Calculated properties

Task: estimate the DFT (r2SCAN) result for a complex of an O substitutional on N and a S substitutional on N in c-BN (in its lowest form at each charge) (remark: the pair may not be bound; not checked against measurements).
Answer: relaxation volume (charge +2, Fermi level at the valence band top) 10.4 Å³, relaxation volume (charge +2, Fermi level at the conduction band bottom) 11.5 Å³, slope of the formation energy with tensile biaxial strain in the (001) plane (charge +2, Fermi level at the valence band top, minimum over orientations) -405 meV/%, slope of the formation energy with tensile biaxial strain in the (001) plane (charge +2, Fermi level at the valence band top, maximum over orientations) -394 meV/%, slope of the formation energy with tensile strain under uniaxial stress along [110] (charge +2, Fermi level at the valence band top, minimum over orientations) -212 meV/% and slope of the formation energy with tensile strain under uniaxial stress along [110] (charge +2, Fermi level at the valence band top, maximum over orientations) -184 meV/%

Q: What does hybrid DFT (HSE06) give for a Cu substitutional on Ga in GaSb (in its lowest form at each charge) (remark: not checked against measurements)?
A: The relaxation volume (charge -2, Fermi level at the valence band top) is -6.8 Å³, the relaxation volume (charge -2, Fermi level at the conduction band bottom) is -55.9 Å³, the slope of the formation energy with tensile biaxial strain in the (001) plane (charge -2, Fermi level at the valence band top) is 26 meV/% and the slope of the formation energy with tensile strain under uniaxial stress along [110] (charge -2, Fermi level at the valence band top) is 13 meV/%.

Task: estimate the DFT (r2SCAN) result for N on Ge's site next to Si on Ge's site in diamond-cubic Ge in Fd-3m (in its lowest form at each charge).
Answer: relaxation volume (charge +1, Fermi level at the valence band top) -27.5 Å³, relaxation volume (charge +1, Fermi level at the conduction band bottom) -20.1 Å³, slope of the formation energy with tensile biaxial strain in the (001) plane (charge +1, Fermi level at the valence band top) 161 meV/%, slope of the formation energy with tensile strain under uniaxial stress along [110] (charge +1, Fermi level at the valence band top, minimum over orientations) 73 meV/% and slope of the formation energy with tensile strain under uniaxial stress along [110] (charge +1, Fermi level at the valence band top, maximum over orientations) 85 meV/%

Task: estimate the DFT (r2SCAN) result for a Sb substitutional on Ga in GaAs (in its lowest form at each charge).
Answer: relaxation volume (charge 0) 21.8 Å³, slope of the formation energy with tensile biaxial strain in the (001) plane (charge 0) -113 meV/% and slope of the formation energy with tensile strain under uniaxial stress along [110] (charge 0) -56 meV/%

Q: What does DFT (r2SCAN) give for interstitial Cl in V2AlC in P63/mmc (most stable site, Cl next to 3 Al and 2 V) (remark: rough, from a coarse k-mesh)?
A: The relaxation volume is 15.6 Å³.

Q: What does DFT (r2SCAN) give for a Pt substitutional on Al in sapphire (Al₂O₃) (in its lowest form at each charge) (remark: not checked against measurements)?
A: The relaxation volume (charge +1, Fermi level at the valence band top) is 7.0 Å³, the relaxation volume (charge +1, Fermi level at the conduction band bottom) is 15.0 Å³, the slope of the formation energy with tensile biaxial strain in the (001) plane (charge +1, Fermi level at the valence band top) is -101 meV/% and the slope of the formation energy with tensile strain under uniaxial stress along [100] (charge +1, Fermi level at the valence band top) is -36 meV/%.

Q: What does DFT (r2SCAN) give for the V_C–N complex in trigonal W₂C in P-31m, no. 162 (the lowest of the inequivalent C sites, N next to 6 W) (remark: rough, from a coarse k-mesh)?
A: The relaxation volume is -0.9 Å³.

Q: What does DFT (r2SCAN) give for Zr on La's site next to interstitial H in hexagonal La2O3 in P-3m1 (in its lowest form at each charge) (remark: not checked against measurements)?
A: The relaxation volume (charge 0) is 1.5 Å³, the slope of the formation energy with tensile biaxial strain in the (001) plane (charge 0) is 93 meV/%, the slope of the formation energy with tensile strain under uniaxial stress along [100] (charge 0, minimum over orientations) is -3 meV/% and the slope of the formation energy with tensile strain under uniaxial stress along [100] (charge 0, maximum over orientations) is 28 meV/%.